Within PBEsol on HSE06 geometries, a defect pair of antisite silicon on the carbon sublattice and a substitutional titanium impurity at the silicon site in 4H-SiC (space group P6$_{3}$mc, #186) (4H polytype, charge -1, spin 1/2, on the quasi-cubic site of C and the quasi-cubic site of Si, about Cs symmetry, nucleus: Si with 4 C at 1.84 to 1.89 Å, 3.16 Å from the atom with the most spin, mean of 2 alike) is found to have an atomic spin population (Voronoi partitioning) of 0.007 electrons.
Within r²SCAN on HSE06 geometries, a defect pair of a substitutional nitrogen impurity at the oxygen site and a substitutional yttrium impurity at the hafnium site in monoclinic HfO$_{2}$ (space group P2$_{1}$/c, #14) (charge +3, spin 1/2, on the O site with 3 Hf at a mean 2.08 Å, about C1 symmetry, nucleus: Hf with 7 O at 2.03 to 2.49 Å, 3.41 Å from the atom with the most spin) is found to have an atomic spin population (Voronoi partitioning) of 0.007 electrons.
Within r²SCAN on HSE06 geometries, W on Hf's site in HfZrO4 (space group Pc) (polar orthorhombic phase, Hf and Zr in alternate (001) planes, charge 0, spin 1, about C1 symmetry, nucleus: Hf with 7 O at 2.03 to 2.26 Å, 3.5 Å from the atom with the most spin) is found to have an atomic spin population (Voronoi partitioning) of 0.004 electrons.